Computed values

Formula & Space group & System & Theory & Remark & Wave number within the harmonic approximation [cm^-1] \\
\hline
bixbyite In$_{2}$O$_{3}$ & Ia$\bar{3}$, No. 206 & carbon–fluorine defect pair (C$_\text{O}$–F$_\text{O}$), charge -1, C1 symmetry, local vibrational mode: the highest of 3 & HSE06 at r2SCAN's lattice & its lab check passed, but had no case like this & 753 \\